At the ωB97M(2)//PBE0-D3(BJ) level, the gas-phase reaction Sn(OiPr)4 + NH3 → Sn(NH2)(OiPr)3 + iPrOH (remark: not checked against measurements; the saddle lies below the separated products; the barrier from the reactants' complex may be much higher) shows a ΔH‡ (298 K), one step, relative to separated reactants of 15.5 kJ mol⁻¹. At the DFT-LDA level, perovskite SrTiO₃:Hf (4 Hf_Ti per 8 f.u.) (one quasi-random cell, stress-free, space group Cc, pseudocubic axes a ≤ b ≤ c, single domain at 0 K and fixed strain) (remark: the same calculation in r2SCAN+rVV10 missed its lab check; the cell is polar, so this may be a frozen ferroelectric's response; its symmetry isn't settled; omits the quantum motion that keeps real SrTiO3 non-polar) shows a lowest principal value of the static dielectric constant κ of 43.6, an intermediate principal static dielectric constant of 65.9 and a largest eigenvalue of the static dielectric tensor of 107. According to ωB97X-D3(BJ), the activated complex through which MoI₄ and SiH₂Cl₂ exchange ligands in the gas phase to form MoClI₃ and SiH₂ClI (S = 1 pathway) has a distance between the Si and I atoms of the bond being made of 2.71 Å and a Mayer bond order of the incipient Si···I bond of 0.64. According to HSE06 on r2SCAN geometries, an In atom (bonded to 5 O; 2.77 Å from the defect) at interstitial H (charge -1; as a hydroxyl; nearest metals Ga at 2.5 Å, In at 2.6 Å, In at 2.8 Å, In at 2.9 Å and In at 3.0 Å) in amorphous ternary oxide containing indium and gallium in a mole ratio of 1 to 1 (remark: such values missed their lab check, which had only other elements; a learned potential made the glass; metals trap two of the electrons, and in HSE06 such forms are almost never as stable as charge +1; includes a lasting rearrangement of the glass; the sign means little, as η is near 1) has a ¹¹⁵In NMR quadrupolar coupling parameter C_Q of -292 MHz. At the HSE06-D3(BJ)//r2SCAN+rVV10 level, the reaction H* + H* → H2(g) (recombinative desorption) at the two atoms of one dimer (Ge-H and Ge-H) on otherwise clean Ge(001)-2×1 (2.56 nm² cell) (remark: not checked against measurements; other bonds change too; the surface rearranged as it relaxed) shows a reaction energy with products at infinite separation of 1.20 eV, an energy change of reaction up to the adsorbed products of 1.10 eV and an energy cost of desorbing the gaseous product from the surface of 0.10 eV. According to r2SCAN on rescaled PBEsol geometries, a freestanding NW (wire axis ∥ [100], D = 0.48 nm) of cobalt (Co) (space group Fm-3m, cubic) (6-atom repeat unit) has a largest atomic moment, m_max of 2.02 μB, a minimum atomic magnetic moment m_min (negative when opposite to the largest moment) of 1.93 μB and a net magnetic moment per 6-atom cell (sum of atomic moments) of 11.94 μB. At the rev-vdW-DF2 level, the reaction CH3CHC* → CH2CHC* + H* on Rh(211) (remark: this method missed its lab check) shows a forward barrier E_a,fwd, referenced to the adsorbed reactant of 0.21 eV. At the LAK + Boltzmann transport with a constant mean free path level, L12 TiPt3 (space group Pm-3m) (r2SCAN structure) (remark: the same calculation in r2SCAN missed its lab check; the mean Hall coefficient's sign depends on the scattering that is assumed; may not be converged) shows a 295 K ordinary Hall coeff. (low field, − for electrons, + for holes) of -0.268 ×10⁻¹⁰ m³/C.